r2SCAN run on CsMgBeCl5 in P1 finished: Debye temperature (elastic) = 160.8 K